one-shot HSE06 on r²SCAN+rVV10 orbitals and geometries run on free-standing (110) slab of monoclinic (P21/c) HfO2 with 4 cation layers, nothing adsorbed on either face (remark: not checked against measurements; the k-mesh can miss a band edge) finished: mean electron affinity χ of the two faces, referenced to the bulk conduction band minimum = 1.23 eV